DFT results

interstitial H at the interface between SiO$_{2}$ and Si$_{0.75}$Ge$_{0.25}$(110) strained to the Si lattice (distance to interface 1 = 0.4 Å, in a-SiO$_{2}$, CN(Si) = 1 at q = +1, CN(Si) = 1 at q = -1) was studied in HISS (remark: one site in one model; its rebonding leaves an atom further out short of a bond; the same calculation in HSE06 missed its lab check), where its +1/-1 trap level above the Si$_{0.75}$Ge$_{0.25}$ valence band edge equals 0.77 eV. Within TASK, Zn on Si's site near the interface of pseudomorphic Si0.75Ge0.25 on Si(001) (2.0 Å into the Si from interface 1, at a site bonded to 4 Si) (remark: one site in one model; the same calculation in HSE06 missed its lab check) is found to have a -1/-2 trap level above the Si$_{0.75}$Ge$_{0.25}$ valence band edge of 0.27 eV.